Simulation summary

compound; space group; system; functional; remark; result
tetragonal AgTi2Zr3; P4/mmm; -; DFT (PBEsol); -; "density of states within about 0.2 eV of the Fermi level 1.187 states/eV per atom; shear modulus (Hill average) 42.59 GPa; Young's modulus (Hill average) 112.9 GPa; elastic constant C11 165.5 GPa; elastic constant C12 59.18 GPa; elastic constant C13 94.21 GPa"
HfTi2VO8; Immm; (010) surface, 9.8 Å film; DFT (PBEsol); -; "density of states within about 0.2 eV of the Fermi level 0.239 states/eV per atom; spin polarisation near the Fermi level 87.30 %; largest spin moment on one atom 1.504 μB"
rhombohedral CuNiCo2 (11-20); R3m; 3.7 Å thick layer; r2SCAN meta-GGA; -; "density of states within about 0.2 eV of the Fermi level 0.763 states/eV per atom; spin polarisation near the Fermi level -62.35 %; largest spin moment on one atom 2.108 μB"
V3Ru2Ga2; R-3m; (10-11) surface, 10.7 Å film; r2SCAN meta-GGA; -; density of states within about 0.2 eV of the Fermi level 0.638 states/eV per atom
orthorhombic Pd5PtGeSi2 (010); Amm2; 5.6 Å thick layer; v2-sregTM; -; density of states within about 0.2 eV of the Fermi level 0.257 states/eV per atom
tetragonal Cu2Pt3W (101); P4/mmm; 5.4 Å thick layer; r2SCAN meta-GGA; -; density of states within about 0.2 eV of the Fermi level 0.688 states/eV per atom
cubic FeTa (110); Pm-3m; 6.4 Å thick layer; r2SCAN meta-GGA; -; "density of states within about 0.2 eV of the Fermi level 0.867 states/eV per atom; spin polarisation near the Fermi level -11.64 %; largest spin moment on one atom 1.525 μB"
tetragonal Al3NiRu2 (110); P4/mmm; 8.4 Å thick layer; r2SCAN meta-GGA; -; density of states within about 0.2 eV of the Fermi level 0.689 states/eV per atom
tetragonal Zn4IrY5; P4/mmm; -; r2SCAN+SOC; -; density of states within about 0.2 eV of the Fermi level 0.718 states/eV per atom
tetragonal Au4HfMg3 (110); P4/mmm; 6.9 Å thick layer; r2SCAN meta-GGA; -; density of states within about 0.2 eV of the Fermi level 0.521 states/eV per atom
Fe2Pt4Pd3; C2/m; (100) surface, 8.2 Å film; EV93; -; "density of states within about 0.2 eV of the Fermi level 0.810 states/eV per atom; spin polarisation near the Fermi level -24.47 %; largest spin moment on one atom 3.341 μB"
tetragonal Zn2CaSi2 (100); I4/mmm; 6.3 Å thick layer; r2SCAN+D3(BJ)-ATM; -; density of states within about 0.2 eV of the Fermi level 0.414 states/eV per atom
rhombohedral GaInPdBa (11-20); R3m; 6.7 Å thick layer; rMS-RPBEl; doubtful; density of states within about 0.2 eV of the Fermi level 0.710 states/eV per atom
cubic InAgIrMg; F-43m; -; v2-sregTM; -; "density of states within about 0.2 eV of the Fermi level 0.400 states/eV per atom; mean Fermi velocity 7.973 10⁵ m/s"
V2IrTe6; C2/m; -; HSE06 hybrid DFT; -; "density of states within about 0.2 eV of the Fermi level 0.182 states/eV per atom; spin polarisation near the Fermi level 12.25 %; largest spin moment on one atom 2.010 μB"
Au3Pt; -; (11-20) film, approximately 7 Å thick, {110} in cubic notation, with palladium replacing the outermost gold; vdW-DF3-opt1; -; density of states within about 0.2 eV of the Fermi level 1.032 states/eV per atom
Ag4CuIn; P3m1; -; HSE12; -; density of states within about 0.2 eV of the Fermi level 0.220 states/eV per atom
Ti2CF2 MXene; -; sheet, 2L; HSE06+D3(BJ); -; density of states within about 0.2 eV of the Fermi level 0.276 states/eV per atom
B2 GaRh; Pm-3m; -; DFT (PBEsol); -; "density of states within about 0.2 eV of the Fermi level 0.410 states/eV per atom; mean Fermi velocity 4.575 10⁵ m/s"
orthorhombic Ru2GdB2 (010); Fddd; 6.7 Å thick layer; HSE06 hybrid DFT; doubtful: the run may have ended in a false, metastable or unconverged electronic or spin state; "density of states within about 0.2 eV of the Fermi level 0.276 states/eV per atom; spin polarisation near the Fermi level -1.65 %; largest spin moment on one atom 7.073 μB"
trigonal Zn3Cu2Ni (10-10); P-3m1; 7.1 Å thick layer; BEEF-vdW; -; density of states within about 0.2 eV of the Fermi level 0.409 states/eV per atom
Na2TcI6; R-3; sheet, 1 layer; HSE06 hybrid DFT; doubtful: the cells may be in different spin or electronic states, so their differences needn't come from the stated change; density of states within about 0.2 eV of the Fermi level 0.844 states/eV per atom
Sn2CuSr; -; (001) film, roughly 9 Å in thickness, outermost Sn sites occupied by Pb; HSE06 hybrid DFT; -; density of states within about 0.2 eV of the Fermi level 0.366 states/eV per atom
tetragonal ZnCo2Sc3 (101); P4/mmm; 11.8 Å thick layer; r2SCAN meta-GGA; -; density of states within about 0.2 eV of the Fermi level 0.794 states/eV per atom